[rev-vdW-DF2] HfZrPtSe6 (#156): softest optical mode frequency at q = 0 (negative if unstable) = 22.99 cm⁻¹